Computed values

Within HSE06 on r2SCAN geometries, an O atom (bonded to 2 In and 1 Ga; to 3 In and 1 Ga without the defect; 3.22 Å from the defect) at an O vacancy holding two H (charge +2; as one H on metal and a hydroxyl; the missing O was bonded to 2 In and 1 Ga; nearest metals Ga at 1.8 Å, In at 2.4 Å, Zn at 2.9 Å, In at 3.0 Å and In at 3.7 Å) in non-crystalline InGaZnO4 formed by cooling at 270 kelvin per picosecond (remark: such values missed their lab check; a learned potential made the glass) is found to have a ¹⁷O quadrupolar coupling constant C_Q of 4.38 MHz.